First-principles data

Ba2Ca2SbTe2Cl (I4/mmm, No. 139) was studied in AM05 (remark: doubtful: the cell and its end members may not have kept one structure), where its mixing energy relative to Ba4SbTe2Cl and Ca4SbTe2Cl in the I4/mmm structure equals 45.97 meV per atom.

Within PET-MAD-S 1.6 (machine-learned potential), BaCa3SbTe2Cl (Immm, No. 71) (remark: doubtful: the cell and its end members may not have kept one structure) is found to have a mixing energy relative to Ba4SbTe2Cl and Ca4SbTe2Cl in the I4/mmm structure of 32.23 meV per atom.